Calculated properties

According to PET-MAD-S 1.6 (machine-learned potential), LaCuHgAu (No. 38) (1 + 1 superlattice) has a modulus of rigidity (Hill average) of 13.95 GPa, a modulus of elasticity (Hill average) of 39.36 GPa, a highest zone-center phonon frequency of the computed cell of 143.8 cm-1, a VRH Poisson's ratio of 0.411, a longitudinal acoustic velocity (polycrystalline average) of 2.878 km s⁻¹ and a S-wave velocity of the polycrystalline material of 1.121 km s⁻¹.